Calculated properties

We ran HISS on interstitial H in amorphous InGaZnO4 of low density (4.75 g/cm³) (168-atom sample no. 1, Fermi level at the conduction band minimum, against ½H2) (remark: a learned potential made the glass; not checked against measurements; includes a lasting rearrangement of the glass) and found that its defect formation energy at the lowest-energy site (q = -1, OH beside two trapped electrons) is -0.41 eV.